Relaxed structures from a DFT study of C on Ga's site at the As core of the Frank partial of vacancy type in GaAs (F-43m)

They can include metastable forms and reference structures, such as a clean host or a free molecule. Learned potentials proposed many of the starting structures, and made any amorphous part.

The defect in the dipole's cell (As308CGa307, charge -1), relaxed in r2SCAN:
616
Lattice="21.3215 -21.2769 -1.8854 20.0624 21.2769 1.9412 0 0 16.0337" pbc="T T T"
Ga 26.299 -11.067 0.037
As 26.296 -8.604 0.039
Ga 28.549 -7.647 0.015
As 33.08 -7.506 0.048
Ga 7.863 -6.618 0.04
As 28.519 -5.234 0.027
Ga 24.015 -4.551 0.045
As 7.9 -4.152 0.027
Ga 30.559 -3.903 0.041
Ga 10.265 -3.582 -0.048
Ga 3.331 -2.969 0.025
As 24.109 -2.115 0.041
Ga 29.553 -1.715 0.035
Ga 26.375 -1.235 0.025
As 3.464 -0.492 0.034
As 37.697 -0.36 0.048
As 19.086 -18.343 0.09
Ga 21.472 -17.584 0.091
As 21.577 -15.12 0.072
Ga 23.943 -14.353 0.057
Ga 16.941 -14.091 0.076
As 23.972 -11.886 0.053
As 16.997 -11.622 0.069
Ga 19.347 -10.944 0.066
Ga 12.431 -10.383 0.075
As 19.378 -8.492 0.063
As 12.442 -7.924 0.085
Ga 21.704 -7.756 0.056
Ga 14.805 -7.351 0.059
Ga 35.269 -6.285 0.061
As 21.711 -5.309 0.055
As 14.834 -4.909 0.059
Ga 17.191 -4.314 0.065
As 35.274 -3.752 0.056
Ga 37.628 -2.859 0.057
As 17.248 -1.895 0.083
Ga 19.568 -1.164 0.066
Ga 12.549 -0.592 0.057
Ga 15.101 2.203 0.218
As 12.772 1.807 1.026
As 11.856 4.09 1.569
Ga 7.345 3.504 1.89
As 7.361 6.084 1.929
Ga 9.586 7.273 1.93
As 14.029 7.598 1.946
As 9.624 9.82 1.894
Ga 11.7 11.262 1.938
Ga 27.48 -14.338 2.027
As 27.492 -11.827 2.036
Ga 29.731 -10.702 1.988
As 29.778 -8.221 2.021
Ga 25.159 -7.782 2.044
Ga 31.895 -6.819 2.041
As 25.156 -5.329 2.045
Ga 27.419 -4.408 2.03
As 31.892 -4.3 2.044
Ga 13.709 -4.018 2.045
As 4.484 -3.843 2.03
Ga 6.868 -3.166 2.045
Ga 34.048 -2.949 2.05
As 27.735 -1.974 2.032
As 7.113 -0.675 2.048
As 34.06 -0.312 2.041
Ga 4.766 0.302 2.021
Ga 38.935 0.452 2.049
Ga 31.875 0.99 2.029
As 23.006 1.177 2.044
Ga 25.314 1.949 2.034
As 4.919 2.791 1.988
As 32.154 3.477 2.02
Ga 34.536 4.036 2.022
As 25.317 4.358 2.022
As 18.578 4.537 2.041
Ga 27.658 4.932 2.019
Ga 14.059 5.189 2.001
Ga 20.86 5.312 2.027
As 34.648 6.526 2.011
As 27.732 7.367 2.004
As 20.862 7.749 1.995
Ga 30.108 7.876 2.006
Ga 16.282 8.547 1.978
Ga 23.173 8.486 1.998
As 30.127 10.335 1.997
As 23.195 10.928 1.983
As 16.293 10.998 1.959
Ga 25.533 11.613 1.987
Ga 18.597 11.849 1.971
As 25.562 14.059 1.975
As 18.624 14.308 1.958
Ga 20.962 15.094 1.967
As 21.024 17.553 1.956
As 22.656 -18.411 2.099
Ga 17.924 -17.486 2.092
As 25.118 -15.161 2.064
As 18.056 -15.005 2.079
Ga 20.421 -14.277 2.077
As 20.479 -11.812 2.068
As 13.546 -11.319 2.068
Ga 22.821 -11.053 2.059
Ga 15.897 -10.694 2.072
As 22.844 -8.593 2.057
As 15.918 -8.238 2.071
Ga 18.27 -7.61 2.067
As 8.961 -7.545 2.05
Ga 11.308 -6.928 2.058
As 18.294 -5.172 2.07
Ga 20.612 -4.45 2.061
As 11.313 -4.437 2.058
As 20.693 -2.013 2.062
As 13.677 -1.589 2.062
Ga 23.004 -1.251 2.05
Ga 16.092 -1.038 2.065
As 16.323 1.342 2.107
Ga 18.584 2.111 2.063
As 12.742 1.696 3.533
As 10.826 6.594 3.903
As 19.947 20.869 3.945
Ga 26.295 -11.064 4.043
As 26.293 -8.601 4.049
As 12.446 -7.909 4.039
Ga 28.535 -7.623 4.024
As 28.511 -5.217 4.036
Ga 30.558 -3.9 4.044
Ga 3.335 -2.96 4.026
Ga 29.552 -1.714 4.016
Ga 26.381 -1.245 4.05
As 3.466 -0.48 4.003
Ga 1.136 0.394 3.994
As 30.536 0.49 4.038
Ga 35.351 0.513 4.035
As 26.411 1.138 4.047
Ga 15.093 2.124 4.038
As 8.507 2.727 3.982
As 35.607 3.049 4.03
Ga 3.731 3.639 3.98
Ga 10.852 3.808 4.015
As 28.744 4.117 4.041
As 15.176 4.517 4.047
As 21.94 4.454 4.038
Ga 31.128 4.484 4.036
Ga 24.243 5.195 4.044
Ga 17.434 5.356 4.031
As 31.214 6.945 4.015
Ga 33.576 7.494 4.018
As 24.286 7.626 4.002
As 17.442 7.783 3.988
Ga 12.8 8.13 3.96
Ga 26.622 8.286 3.987
Ga 19.737 8.586 3.997
As 12.882 10.612 3.95
As 26.65 10.721 3.986
As 19.75 11.032 3.979
Ga 29.022 11.27 3.998
Ga 15.101 11.726 3.963
Ga 22.074 11.795 3.984
As 15.136 14.217 3.953
As 22.113 14.249 3.973
Ga 24.464 14.968 3.981
Ga 17.449 15.112 3.96
As 17.487 17.585 3.95
Ga 19.853 18.391 3.956
As 19.089 -18.342 4.1
Ga 21.476 -17.584 4.102
As 21.576 -15.12 4.084
Ga 23.94 -14.352 4.073
Ga 16.941 -14.095 4.081
As 23.969 -11.885 4.064
As 16.999 -11.625 4.073
Ga 19.349 -10.944 4.073
Ga 12.439 -10.368 4.056
As 19.381 -8.493 4.07
Ga 21.709 -7.758 4.063
As 33.072 -7.486 4.052
Ga 14.804 -7.321 4.071
Ga 7.861 -6.619 4.059
Ga 35.266 -6.279 4.061
As 21.716 -5.311 4.063
As 14.822 -4.87 4.072
Ga 24.022 -4.556 4.054
Ga 17.185 -4.302 4.071
As 7.901 -4.15 4.062
As 35.272 -3.747 4.053
Ga 37.625 -2.857 4.063
As 24.113 -2.12 4.056
As 17.239 -1.883 4.061
Ga 19.562 -1.157 4.054
Ga 12.7 -0.647 4.137
As 37.696 -0.358 4.052
Ga 8.257 0.194 4.121
As 19.591 1.271 4.1
Ga 21.889 2.02 4.054
Ga 10.263 -3.591 4.166
As 10.351 -1.168 4.797
Ga 28.622 1.825 4.799
Ga 9.554 7.416 5.811
As 7.345 6.179 5.932
As 9.569 9.923 5.893
Ga 11.681 11.292 5.932
Ga 29.698 -10.65 6.005
As 29.767 -8.182 6.035
Ga 31.891 -6.798 6.05
As 4.466 -3.84 6.035
Ga 6.832 -3.134 6.05
As 34.122 -0.341 6.048
Ga 4.652 0.35 6.018
Ga 31.935 0.868 6.039
Ga 25.242 1.906 6.043
As 4.927 2.829 5.993
As 32.152 3.413 6.028
Ga 7.351 3.636 5.991
Ga 34.521 4.027 6.033
As 25.362 4.337 6.027
Ga 13.892 5.053 6.047
Ga 27.686 5.065 6.023
Ga 20.821 5.296 6.036
As 34.647 6.519 6.024
As 14.004 7.499 5.969
As 27.721 7.464 6.01
As 20.867 7.737 5.996
Ga 30.114 7.896 6.013
Ga 16.249 8.502 5.988
Ga 23.177 8.484 6.002
As 30.137 10.352 6.004
As 23.195 10.926 5.989
As 16.28 10.966 5.97
Ga 25.537 11.595 5.995
Ga 18.586 11.835 5.979
As 25.564 14.047 5.987
As 18.619 14.298 5.967
Ga 20.96 15.092 5.972
As 21.027 17.553 5.961
As 22.666 -18.406 6.111
Ga 17.921 -17.484 6.099
As 25.122 -15.152 6.085
As 18.054 -15.001 6.088
Ga 20.419 -14.274 6.086
Ga 27.481 -14.315 6.064
As 20.48 -11.809 6.078
As 27.481 -11.808 6.058
As 13.537 -11.298 6.074
Ga 22.823 -11.05 6.072
Ga 15.895 -10.703 6.073
As 22.847 -8.59 6.068
As 15.916 -8.251 6.065
Ga 25.163 -7.783 6.06
As 8.975 -7.559 6.058
Ga 18.267 -7.615 6.072
Ga 11.356 -7.06 6.07
As 25.16 -5.329 6.059
As 18.287 -5.179 6.072
As 11.402 -4.629 6.071
Ga 20.607 -4.458 6.066
Ga 27.426 -4.414 6.054
As 31.887 -4.281 6.054
Ga 13.731 -3.956 6.089
Ga 34.063 -2.961 6.058
As 20.665 -2.023 6.066
As 27.757 -1.979 6.05
As 13.84 -1.505 6.134
Ga 22.982 -1.265 6.057
Ga 16.201 -1.016 6.09
As 6.922 -0.6 6.052
Ga 38.942 0.452 6.058
As 22.964 1.162 6.055
As 16.084 1.383 6.148
Ga 18.412 2.12 6.086
As 18.521 4.542 6.055
As 12.027 3.473 6.191
As 10.366 -1.147 7.331
Ga 28.624 1.827 7.272
Ga 8.306 0.249 7.948
As 10.688 6.879 7.865
Ga 12.818 8.189 7.949
As 12.874 10.653 7.944
As 7.909 -4.148 8.035
Ga 10.269 -3.58 7.971
Ga 3.344 -2.951 8.04
Ga 26.38 -1.243 8.043
As 3.481 -0.468 8.046
Ga 1.144 0.398 8.028
As 30.536 0.491 8.038
As 26.416 1.14 8.036
As 8.573 2.84 8.017
As 35.606 3.048 8.037
Ga 3.745 3.648 7.999
As 28.745 4.124 8.009
As 21.945 4.449 8.029
Ga 31.13 4.485 8.016
Ga 24.246 5.192 8.009
As 31.214 6.947 8.016
Ga 33.572 7.509 8.021
As 24.283 7.623 8.01
As 17.457 7.775 7.985
Ga 26.62 8.28 8.03
Ga 19.749 8.581 7.992
As 26.646 10.714 8.01
As 19.753 11.029 7.982
Ga 29.016 11.262 8.008
Ga 15.105 11.745 7.964
Ga 22.076 11.795 7.99
As 15.135 14.234 7.957
As 22.111 14.25 7.979
Ga 24.46 14.969 7.983
Ga 17.453 15.121 7.966
As 17.492 17.594 7.956
Ga 19.863 18.4 7.963
As 19.971 20.877 7.954
As 19.085 -18.34 8.105
Ga 21.471 -17.58 8.106
As 21.574 -15.116 8.093
Ga 23.937 -14.346 8.088
Ga 16.942 -14.088 8.091
As 23.97 -11.881 8.08
As 16.998 -11.618 8.083
Ga 26.296 -11.059 8.074
Ga 19.348 -10.942 8.082
Ga 12.431 -10.383 8.09
As 26.296 -8.599 8.069
As 19.379 -8.49 8.078
As 12.443 -7.925 8.099
Ga 21.707 -7.757 8.073
Ga 28.548 -7.64 8.066
As 33.067 -7.469 8.061
Ga 14.808 -7.357 8.069
Ga 7.864 -6.619 8.053
Ga 35.267 -6.273 8.074
As 21.713 -5.31 8.071
As 28.518 -5.228 8.065
As 14.836 -4.921 8.066
Ga 24.019 -4.555 8.063
Ga 17.189 -4.316 8.081
Ga 30.56 -3.901 8.067
As 35.272 -3.743 8.07
Ga 37.626 -2.855 8.072
As 24.111 -2.119 8.059
As 17.248 -1.9 8.103
Ga 29.553 -1.714 8.057
Ga 19.565 -1.169 8.084
Ga 12.681 -0.552 8.119
As 37.694 -0.357 8.063
Ga 35.349 0.513 8.061
As 19.587 1.26 8.055
Ga 21.884 2.015 8.057
Ga 10.766 4.36 8.107
As 15.111 4.516 8.091
Ga 17.39 5.345 8.062
Ga 14.953 2.123 8.242
As 12.584 1.782 8.916
Ga 9.476 7.553 9.832
As 14.099 7.657 9.946
As 9.532 10.013 9.924
Ga 11.683 11.317 9.939
As 4.496 -3.832 10.041
Ga 6.883 -3.152 10.039
As 7.152 -0.644 10.021
Ga 4.791 0.32 10.027
Ga 31.875 0.991 10.047
Ga 25.315 1.947 10.049
As 4.947 2.817 10.014
As 32.154 3.477 10.037
Ga 7.363 3.601 10.021
Ga 34.535 4.037 10.039
As 25.322 4.356 10.031
As 18.564 4.526 10.034
Ga 27.662 4.931 10.033
Ga 20.85 5.305 10.027
As 7.354 6.175 9.967
As 34.648 6.527 10.027
As 27.732 7.365 10.02
As 20.864 7.743 10.006
Ga 30.108 7.873 10.022
Ga 23.174 8.483 10.01
Ga 16.344 8.581 9.98
As 30.128 10.331 10.012
As 23.196 10.927 9.997
As 16.311 11.023 9.971
Ga 25.533 11.613 10.002
Ga 18.614 11.864 9.982
As 25.565 14.061 9.99
As 18.634 14.32 9.973
Ga 20.973 15.105 9.981
As 21.035 17.564 9.971
As 22.652 -18.41 10.11
Ga 17.921 -17.486 10.108
As 25.117 -15.162 10.093
As 18.053 -15.003 10.097
Ga 20.418 -14.276 10.097
Ga 27.477 -14.334 10.088
As 20.476 -11.811 10.088
As 27.487 -11.825 10.084
As 13.546 -11.321 10.084
Ga 22.817 -11.051 10.084
Ga 15.897 -10.696 10.088
Ga 29.722 -10.7 10.101
As 22.842 -8.591 10.078
As 15.916 -8.242 10.086
As 29.778 -8.221 10.085
Ga 25.157 -7.78 10.073
As 8.958 -7.556 10.062
Ga 18.268 -7.613 10.084
Ga 11.304 -6.94 10.073
Ga 31.893 -6.815 10.077
As 25.156 -5.327 10.069
As 18.293 -5.176 10.086
As 11.313 -4.454 10.076
Ga 20.611 -4.453 10.077
Ga 27.419 -4.409 10.066
As 31.891 -4.297 10.071
Ga 13.72 -4.08 10.077
Ga 34.048 -2.947 10.07
As 20.692 -2.017 10.079
As 27.736 -1.975 10.061
As 13.696 -1.682 10.091
Ga 23.003 -1.255 10.067
Ga 16.082 -1.067 10.095
As 34.06 -0.311 10.058
Ga 38.933 0.455 10.063
As 23.007 1.173 10.06
As 16.265 1.32 10.107
Ga 18.534 2.1 10.074
Ga 13.991 5.264 10.115
As 11.57 4.748 10.541
As 12.719 1.578 11.461
As 10.873 6.866 11.697
Ga 12.918 8.275 11.937
Ga 3.335 -2.964 12.035
Ga 29.553 -1.715 12.042
As 3.46 -0.485 11.993
Ga 1.133 0.394 12
Ga 15.051 2.129 12.033
As 35.605 3.049 12.047
Ga 3.726 3.636 12.007
As 15.217 4.515 12.045
As 21.948 4.451 12.034
Ga 24.248 5.193 12.049
Ga 17.472 5.357 12.035
As 31.213 6.944 12.032
Ga 33.575 7.493 12.034
As 24.283 7.624 12.017
As 17.463 7.788 11.999
Ga 26.619 8.283 12.003
Ga 19.755 8.59 12.01
As 12.893 10.707 11.95
As 26.647 10.716 12.001
As 19.759 11.038 11.992
Ga 29.019 11.261 12.011
Ga 15.131 11.766 11.975
Ga 22.082 11.801 11.998
As 15.145 14.244 11.965
As 22.12 14.256 11.987
Ga 24.472 14.974 11.995
Ga 17.46 15.126 11.974
As 17.491 17.595 11.964
Ga 19.858 18.397 11.969
As 19.946 20.874 11.954
As 19.085 -18.343 12.114
Ga 21.471 -17.587 12.117
As 21.574 -15.122 12.102
Ga 23.939 -14.356 12.101
Ga 16.938 -14.095 12.099
As 23.966 -11.888 12.089
As 16.995 -11.626 12.092
Ga 26.289 -11.064 12.082
Ga 19.345 -10.945 12.091
Ga 12.436 -10.374 12.073
As 26.291 -8.601 12.078
As 19.377 -8.494 12.088
As 12.444 -7.917 12.056
Ga 21.703 -7.758 12.082
Ga 28.538 -7.632 12.08
As 33.078 -7.496 12.076
Ga 14.806 -7.343 12.099
Ga 7.857 -6.631 12.066
Ga 35.271 -6.277 12.082
As 21.712 -5.311 12.081
As 28.513 -5.224 12.074
As 14.828 -4.901 12.106
Ga 24.016 -4.553 12.073
Ga 17.185 -4.314 12.092
As 7.892 -4.165 12.063
Ga 30.56 -3.903 12.075
As 35.274 -3.746 12.071
Ga 37.628 -2.855 12.08
As 24.11 -2.118 12.074
As 17.239 -1.896 12.086
Ga 19.56 -1.164 12.073
Ga 26.377 -1.24 12.067
Ga 12.679 -0.736 12.136
As 37.696 -0.356 12.067
Ga 8.214 0.122 12.149
As 30.538 0.489 12.056
Ga 35.349 0.513 12.053
As 26.412 1.142 12.063
As 19.578 1.265 12.1
Ga 21.879 2.018 12.062
As 8.507 2.618 12.059
As 28.743 4.116 12.058
Ga 31.127 4.484 12.054
Ga 10.255 -3.618 12.184
Ga 10.961 3.205 12.359
As 10.324 -1.201 12.822
Ga 28.623 1.825 12.816
As 7.349 6.048 13.946
Ga 9.597 7.157 13.852
As 9.651 9.758 13.917
Ga 29.764 -10.774 14.036
As 4.44 -3.867 14.05
As 6.851 -0.696 14.04
Ga 4.613 0.314 14.025
As 4.899 2.788 14.004
As 32.151 3.413 14.046
As 25.357 4.341 14.042
As 18.573 4.541 14.045
Ga 13.991 5.137 14.027
Ga 27.683 5.064 14.039
Ga 20.861 5.298 14.038
As 34.644 6.518 14.041
As 27.717 7.462 14.027
As 14.038 7.566 13.967
As 20.868 7.74 14.019
Ga 30.111 7.894 14.03
Ga 16.285 8.533 13.996
Ga 23.178 8.485 14.02
As 30.134 10.349 14.021
As 23.194 10.926 14.006
As 16.297 10.991 13.983
Ga 11.693 11.275 13.967
Ga 25.536 11.591 14.011
Ga 18.6 11.849 13.991
As 25.56 14.042 14.003
As 18.626 14.309 13.981
Ga 20.965 15.096 13.986
As 21.028 17.556 13.974
As 22.653 -18.415 14.125
Ga 17.922 -17.486 14.117
As 25.139 -15.172 14.095
As 18.052 -15.004 14.106
Ga 27.516 -14.35 14.078
Ga 20.415 -14.277 14.103
As 20.475 -11.812 14.096
As 27.501 -11.842 14.069
As 13.534 -11.3 14.092
Ga 22.815 -11.05 14.089
Ga 15.893 -10.708 14.096
As 22.84 -8.59 14.085
As 15.916 -8.258 14.094
As 29.798 -8.272 14.053
Ga 25.153 -7.778 14.077
As 8.97 -7.559 14.074
Ga 18.266 -7.618 14.093
Ga 11.354 -7.07 14.088
Ga 31.896 -6.83 14.078
As 25.155 -5.324 14.077
As 18.288 -5.183 14.093
As 11.398 -4.642 14.092
Ga 20.605 -4.458 14.085
Ga 27.417 -4.4 14.071
As 31.895 -4.305 14.075
Ga 13.726 -3.97 14.111
Ga 6.803 -3.193 14.057
Ga 34.064 -2.969 14.078
As 20.665 -2.023 14.084
As 27.751 -1.968 14.067
Ga 22.98 -1.262 14.074
Ga 16.191 -1.022 14.107
As 34.122 -0.345 14.067
Ga 38.943 0.45 14.073
Ga 31.935 0.868 14.057
As 22.961 1.166 14.063
As 16.078 1.379 14.135
Ga 25.239 1.91 14.055
Ga 18.416 2.12 14.087
Ga 7.343 3.476 14.102
Ga 34.52 4.027 14.05
As 13.823 -1.508 14.154
As 12.054 3.741 14.513
Ga 28.622 1.827 15.289
As 10.253 -1.144 15.351
C 11.336 4.832 15.926
As 10.837 6.667 15.907
Ga 8.079 0.246 15.964
Ga 1.137 0.39 16.046
As 8.625 2.637 16.014
Ga 3.731 3.623 16.011
As 28.741 4.124 16.028
Ga 31.127 4.486 16.034
As 15.258 4.575 16.036
Ga 24.247 5.193 16.031
As 31.212 6.947 16.033
Ga 33.57 7.508 16.039
As 24.281 7.624 16.03
As 17.458 7.798 16.013
Ga 12.831 8.216 15.958
Ga 26.618 8.28 16.048
Ga 19.749 8.595 16.017
As 12.911 10.667 15.966
As 26.644 10.713 16.027
As 19.752 11.037 16.002
Ga 29.013 11.262 16.025
Ga 15.125 11.766 15.982
Ga 22.074 11.792 16.009
As 15.148 14.248 15.975
As 22.101 14.242 15.997
Ga 24.447 14.951 16
Ga 17.462 15.129 15.983
As 17.496 17.599 15.973
Ga 19.865 18.401 15.979
As 19.973 20.877 15.966
As 30.535 0.491 16.055
Ga 35.351 0.51 16.078
As 26.411 1.147 16.051
As 19.595 1.266 16.061
Ga 21.891 2.02 16.068
As 35.606 3.046 16.054
As 21.946 4.454 16.053
Ga 17.509 5.376 16.059
